Calculated properties

At the r²SCAN + one-dimensional multiphonon theory with HSE06 coupling level, the S–Sb complex (S_{Si}–Sb_{Si}) in c-silicon (net spin 0 μB at charge +1 and 1 μB at charge 0) (remark: it has rearranged away from the named sites; depends on the cell's size; from an extrapolated curve; near or past the s-wave limit, so it only shows fast capture; depends on where the coupling is taken; such values missed their lab check badly, and real capture can be far faster) shows a direct multiphonon capture cross-section at 300 K (electron capture at charge +1) of 2.7e-13 cm².
According to HISS + one-dimensional multiphonon theory with HSE06 coupling, the Si–H complex (Si_{C}–H_{i}) in 4H-silicon carbide (on the hexagonal site of C, net spin 0 μB at charge +1 and 1 μB at charge 0, in a metastable form at charge +1) (remark: one charge is never the lowest (negative U); one vibration describes it poorly; from an extrapolated curve; near or past the s-wave limit, so it only shows fast capture; such values missed their lab check badly, and real capture can be far faster) has a direct multiphonon capture cross-section at 300 K (electron capture at charge +1) of 2.9e-13 cm².
According to HSE06 + one-dimensional multiphonon theory, a W substitutional on Al in w-aluminum nitride (net spin 3 μB at charge 0 and 4 μB at charge -1) (remark: the spin is unsure; depends on where the coupling is taken; such values missed their lab check badly, and real capture can be far faster) has a direct multiphonon capture cross-section at 300 K (electron capture at charge 0) of 5e-15 cm², a direct multiphonon capture cross-section at 150 K (electron capture at charge 0) of 5.8e-15 cm², a direct multiphonon capture cross-section at 450 K (electron capture at charge 0) of 4.9e-15 cm², a direct multiphonon capture coefficient at 300 K (electron capture at charge 0) of 1.1e-07 cm³/s and an activation energy of the capture cross-section near 300 K (electron capture at charge 0) of 0.00 eV.